Within DFT-PBEsol, InGa2NAsP [Pm, #6] is found to have a formation energy of -0.21 eV per atom. NbPd [P2/m, #10] was studied in MACE-MPA-0 (machine-learned potential), where its formation energy equals -0.29 eV per atom.